Computed values

When Sc₂SiSe(11-20) (R-3m) (3.8 Å thin film) is calculated with BEEF-vdW, the calculated smallest direct gap is 0.544 eV.